Simulation summary

DFT-PBEsol gives PtSrSe6 [P-1] (remark: doubtful) an ε_s of 23.6.